{"formula": "LaAg2O4", "sg": "C2/c", "xc": "r²SCAN shifted to the HSE06 gap", "theoretical absorption threshold measured from the band-gap energy [eV]": 0.09, "photon energy at which the direct absorption coefficient reaches 10 μm⁻¹ [eV]": 1.76, "optical absorption coefficient for vertical transitions at a wavelength of 589 nm [per μm]": 16, "theoretical maximum power conversion efficiency of a 0.5 μm thick solar cell from direct absorption [%]": 25.9}
{"formula": "Sr2NiRh2", "sg": "Cmce", "xc": "r²SCAN", "volume per atom [Å³ per atom]": 21.9}
{"formula": "CsLiNpS₃", "sg": "Cmcm", "xc": "r²SCAN+rVV10 shifted to the HSE06 gap", "refractive index at 589 nm for light polarized along a": 2.35, "refractive index n_b at 589 nm": 2.12, "refractive index along the c axis at 589 nm": 2.34}
{"formula": "SrFe₂Ge₂", "sg": "C2/m", "xc": "r²SCAN", "theoretical E_g [eV]": 0.00}
{"formula": "La₂Mg₄IrPd", "sg": "Amm2", "xc": "r²SCAN", "unscreened intraband plasma energy [eV]": 3.06, "lowest principal unscreened plasma frequency [eV]": 2.17, "ħω of the lowest plasmon [eV]": 11.60, "Q_LSP (−ε′/ε″) at 633 nm": 0.18, "α_s (opaque sample) [%]": 41, "visible light transmission (VLT) through a 10 nm film [%]": 26}
{"formula": "SmCoSi₃", "sg": "I4mm", "xc": "r²SCAN", "unscreened intraband plasma energy [eV]": 4.05, "lowest principal unscreened plasma frequency [eV]": 3.40, "ħω of the lowest plasmon [eV]": 17.41, "α_s (opaque sample) [%]": 43, "visible light transmission (VLT) through a 10 nm film [%]": 18, "spectral width of the indefinite-permittivity range [eV]": 0.00}
{"formula": "YNiIn5", "sg": "P4/mmm", "xc": "r²SCAN", "absorption cross section per unit volume of a small sphere in water from 400 to 700 nm [μm²/μm³]": 12, "absorption cross section per unit volume of a small sphere in water from 700 to 1350 nm [μm²/μm³]": 4.6}
{"formula": "LiSr₃RuO₆", "sg": "R-3c", "xc": "r²SCAN", "average Bader volume of Li [Å^3]": 3.5, "average Bader volume of Sr [Å^3]": 16.2, "average Bader volume of Ru [Å^3]": 9.6, "average Bader volume of O [Å^3]": 14.5}
{"formula": "Sr2Pt2In3", "sg": "C2/m", "xc": "r²SCAN", "unscreened intraband plasma energy [eV]": 4.02, "lowest principal unscreened plasma frequency [eV]": 3.07, "ħω of the lowest plasmon [eV]": 11.32, "Q_LSP (−ε′/ε″) at 633 nm": 0.28, "α_s (opaque sample) [%]": 41, "visible light transmission (VLT) through a 10 nm film [%]": 29}
{"formula": "C₄H₈Br₂CuN₂O₄", "sg": "C2/c", "xc": "r²SCAN+rVV10", "mean atoms-in-molecules (AIM) charge on N [e]": -0.71, "mean atoms-in-molecules (AIM) charge on H [e]": 0.42, "mean atoms-in-molecules (AIM) charge on Cu [e]": 1.08, "mean atoms-in-molecules (AIM) charge on C [e]": 0.48, "mean atoms-in-molecules (AIM) charge on O [e]": -0.94, "mean atoms-in-molecules (AIM) charge on Br [e]": -0.58}
{"formula": "La4Bi2Te", "sg": "I-42d", "xc": "r²SCAN+rVV10", "DOS at the Fermi level [per eV per atom]": 0.99}
{"formula": "ScCuGe₂", "sg": "Cmcm", "xc": "r²SCAN", "average Bader volume of Sc [Å^3]": 12.4, "average Bader volume of Cu [Å^3]": 14.9, "average Bader volume of Ge [Å^3]": 20.3}
{"formula": "C₁₆H₁₂N₂S₃", "sg": "P-1", "xc": "r²SCAN+rVV10", "C–H nearest-neighbor distance [Å]": 1.08, "C–N nearest-neighbor distance [Å]": 1.29, "C–C nearest-neighbor distance [Å]": 1.39, "C–S nearest-neighbor distance [Å]": 1.73}
{"formula": "Tl₅AuCl₄", "sg": "I4/m", "xc": "r²SCAN+rVV10", "centroid of the occupied Cl 3p PDOS (E_VBM = 0) [eV]": -3.42}
{"formula": "RbYSe₄", "sg": "P4/nbm", "xc": "r²SCAN+rVV10 shifted to the HSE06 gap", "n_⊥c (λ = 589 nm)": 3.07, "refractive index along the c axis at 589 nm": 2.33}
{"formula": "Ba2Ag2SbP", "sg": "P-6m2", "xc": "r²SCAN+rVV10", "n-type DOS effective mass [m₀]": 1.1, "conduction-band effective DOS at 300 K [cm^-3]": 2.8e+19, "gap to the next-higher conduction band [eV]": 0.06, "hole effective mass [m₀]": 0.20, "density-of-states mass m_d* for holes [m₀]": 0.40, "effective density of states in the valence band at 300 K [cm^-3]": 6.5e+18}
{"formula": "SrIrAl", "sg": "P4/nmm", "xc": "r²SCAN", "V_zz at the Sr nucleus [×10²¹ V/m²]": 1.33, "Sr-site field-gradient asymmetry parameter": 0.00, "magnitude of C_Q(Sr) [MHz]": 9.84, "highest ν_NQR(Sr) [MHz]": 1.64, "V_zz at the Al nucleus [×10²¹ V/m²]": -0.46, "Al-site field-gradient asymmetry parameter": 0.00}
{"formula": "Mg₃CuAg₄", "sg": "I4/mmm", "xc": "r²SCAN", "mean atoms-in-molecules (AIM) charge on Mg [e]": 1.56, "mean atoms-in-molecules (AIM) charge on Cu [e]": -0.09, "mean atoms-in-molecules (AIM) charge on Ag [e]": -1.15}
{"formula": "BiNi₂Te₃", "sg": "P-3m1", "xc": "r²SCAN+rVV10", "mean atoms-in-molecules (AIM) charge on Bi [e]": 0.41, "mean atoms-in-molecules (AIM) charge on Ni [e]": -0.03, "mean atoms-in-molecules (AIM) charge on Te [e]": -0.12}
{"formula": "Sc₅Te₃", "sg": "P6₃/mcm", "xc": "r²SCAN", "DOS(E_F) (with SOC) [per eV per atom]": 0.56}
{"formula": "Sr₂RuZn₆", "sg": "P-3m1", "xc": "r²SCAN", "interband ε_2 at 3 eV": 11, "interband ε_2 at 5 eV": 3.9}
{"formula": "Pb₂HgCl₆", "sg": "Pnnm", "xc": "r²SCAN+rVV10", "Pb 6s electron count per atom (filled states)": 2.0, "centroid of the occupied Pb 6s PDOS (E_VBM = 0) [eV]": -6.00, "Pb 6p electron count per atom (filled states)": 1.2, "Hg 5d electron count per atom (filled states)": 10, "centroid of the occupied Hg 5d PDOS (E_VBM = 0) [eV]": -5.52, "Cl 3p electron count per atom (filled states)": 5.5}
{"formula": "TiNi₇Sb₂As₂", "sg": "I4/mmm", "xc": "r²SCAN", "spectral width of the indefinite-permittivity range [eV]": 0.00, "mean imaginary part of the interband dielectric function from 800 to 2500 nm": 49}
{"formula": "PrZnSn", "sg": "P6₃/mmc", "xc": "r²SCAN", "Sn 5p electron count per atom (filled states)": 3.4, "band center ε_5p − E_F of occupied Sn states [eV]": -2.32}